Computed values

Crystal & Space group & Theory & Formation energy [eV/atom] \\
\hline
Sc3Sn4B & P-1 & r2SCAN & -0.5 \\
K4FeTe3 & C2/c & r2SCAN & -1.0 \\
Ti3Sn8 & Pmmm & r2SCAN & -0.2 \\
BiB2Se6 & P2/c & r2SCAN+rVV10 & -0.2 \\